Simulation summary

## HfZrAl2 [Amm2]
r2SCAN results
plasma frequency: 4.64 eV
rms Fermi velocity: 5.40 ×10⁵ m/s
resistivity times mean free path: 12.9 ×10⁻¹⁶ Ω m²
lowest plasma frequency: 3.45 eV
highest plasma frequency: 6.27 eV
resistivity times mean free path along best axis: 7.21 ×10⁻¹⁶ Ω m²

## VCuSb [I4/mmm, #139]
r2SCAN results
absorption of a small sphere in water (400 to 700 nm): 12 μm²/μm³
absorption of a small sphere in water (700 to 1350 nm): 6.2 μm²/μm³

## YSc7 [Fm-3m]
r2SCAN results
Curie Weiss temperature: 138 K

## KLuP2O7 (potassium lutetium diphosphate) [P2_1/c, #14]
r2SCAN results
shear modulus: 26.1 GPa
Young's modulus: 63.5 GPa
Poisson ratio: 0.22
density: 3.85 g/cm³
hydrostatic bulk modulus: 35.3 GPa
universal anisotropy index: 2.3

## Ba4PdSi3 [Pmm2, #25]
r2SCAN results
plasma frequency: 2.11 eV
rms Fermi velocity: 3.38 ×10⁵ m/s
resistivity times mean free path: 43.8 ×10⁻¹⁶ Ω m²
lowest plasma frequency: 0.69 eV
highest plasma frequency: 3.29 eV
resistivity times mean free path along best axis: 19.4 ×10⁻¹⁶ Ω m²

## Hf10CuSb5 [I422]
r2SCAN results
resistivity times mean free path along worst axis: 49.6 ×10⁻¹⁶ Ω m²

## C15H18N4O2 [P-1, #2]
r2SCAN+rVV10 shifted to the HSE06 gap results
refractive index at long wavelengths: 1.73
electronic permittivity: 3.00
refractive index at 589 nm: 1.77
birefringence at long wavelengths: 0.122
birefringence at 589 nm: 0.139
Abbe number: 28

## AgCuHgGeS4 [I-4, #82]
r2SCAN results
bulk over shear modulus: 3.18
longitudinal sound speed: 4.19 km/s
transverse sound speed: 1.97 km/s
mean sound speed: 2.22 km/s
Debye temperature: 238 K
minimum lattice thermal conductivity: 0.59 W/(m K)

## Rb2PaAt6 [Fm-3m, #225]
r2SCAN+rVV10 shifted to the HSE06 gap results
refractive index at long wavelengths: 1.96
electronic permittivity: 3.82
refractive index at 589 nm: 2.01
Abbe number: 23
onset of direct absorption at 1 per μm: 4.14 eV
calculated onset above band gap: 1.01 eV

## BiPtCr2O8 [Cmmm]
r2SCAN+U results
magnetic moment: 0.42 μB per atom

## SbTe3 [Pmmm, #47]
r2SCAN+rVV10 results
remark: elastically unstable
elastic constant (C11): 135 GPa
elastic constant (C12): 26.5 GPa
elastic constant (C13): 48.6 GPa
elastic constant (C22): 59.3 GPa
elastic constant (C23): 49.2 GPa
elastic constant (C33): 54.7 GPa

## NaLa2IrO6 [P2_1/c, #14]
r2SCAN results
shear modulus: 50.4 GPa
Young's modulus: 132 GPa
Poisson ratio: 0.31
density: 7.31 g/cm³
hydrostatic bulk modulus: 114 GPa
universal anisotropy index: 0.56

## Ba2V2OSe2F2 [I4/mmm]
r2SCAN results
nearest neighbours (V–O): 2.11 Å
nearest neighbours (Ba–F): 2.63 Å
nearest neighbours (V–Se): 2.72 Å

## Hf3CN2 [Immm, #71]
r2SCAN results
wavelength (dip in reflectance): 410 nm
reflectance (dip in reflectance): 13 %

## RhIr3 [I4/mmm]
r2SCAN results
formation energy: -0.02 eV per atom

## SrAg2CuCl6 [P1, #1]
r2SCAN+rVV10 results
formation energy: -1.31 eV per atom

## Y8PdGe3Te4 [R-3m, #166]
r2SCAN+rVV10 results
formation energy: -1.34 eV per atom

## CaCoGa6 [P4/mmm, #123]
r2SCAN results
absorption of a small sphere in water (400 to 700 nm): 12 μm²/μm³
absorption of a small sphere in water (700 to 1350 nm): 6.6 μm²/μm³

## BaZn2F7 [Cmmm, #65]
r2SCAN results
plasma frequency: 1.60 eV
rms Fermi velocity: 1.86 ×10⁵ m/s
resistivity times mean free path: 38.8 ×10⁻¹⁶ Ω m²
lowest plasma frequency: 0.49 eV
highest plasma frequency: 1.95 eV
resistivity times mean free path along best axis: 24.5 ×10⁻¹⁶ Ω m²

## Sr6Au5Sb [Immm, #71]
r2SCAN results
permittivity at 633 nm (ε1): -2.2
permittivity at 633 nm (ε2): 10

## Cs2HgWCl6 [R-3m]
r2SCAN+U+rVV10 results
formation energy: -1.45 eV per atom

## KAmO2(CO3) [P6_3/mmc, #194]
HSE06 results
calculated least direct gap: 2.56 eV

## MgCrN2 [Pna2_1, #33]
r2SCAN results
mean Bader basin volume (Mg): 5.2 Å³
mean Bader basin volume (Cr): 8.6 Å³
mean Bader basin volume (N): 16.4 Å³

## ScHfGa6 [P4/mmm, #123]
r2SCAN results
states at the Fermi level: 0.27 per eV per atom

## KAgPaSe4 [P2_1/m, #11]
r2SCAN+rVV10 results
nearest neighbours (Ag–Se): 2.49 Å
nearest neighbours (Pa–Se): 2.72 Å
nearest neighbours (K–Se): 3.24 Å

## Hf2Zr7 [P-62m, #189]
r2SCAN results
absorption of a small sphere in water (400 to 700 nm): 12 μm²/μm³
absorption of a small sphere in water (700 to 1350 nm): 4.0 μm²/μm³

## Ba2VCl6 [P21/c]
r2SCAN+U+rVV10 results
energy above hull: 3 meV/atom
density: 3.66 g/cm³

## PtC4N2H16Cl6 [Immm]
r2SCAN+rVV10 results
distance to the next valence band: 0.03 eV

## K3Tl5Br8 [R-3m]
r2SCAN+rVV10 results
energy above hull: 23 meV/atom
cohesive energy: 2.97 eV/atom
density: 5.17 g/cm³
formation energy with spin-orbit coupling: -1.262 eV/atom

## Y8C5 [C2/m]
r2SCAN results
shear modulus: 35.9 GPa
Young's modulus: 93.4 GPa
Poisson ratio: 0.30
density: 4.71 g/cm³
hydrostatic bulk modulus: 77.7 GPa
universal anisotropy index: 1.6

## double perovskite NaBa2ReO6
r2SCAN results
highest NQR line (O): 0.043 MHz

## YBiPuO2 [I4mm, #107]
r2SCAN results
sizes of spin moments (with spin-orbit coupling, Pu): 4.03 μB
net spin moment (with spin-orbit coupling): 4.71 μB per formula unit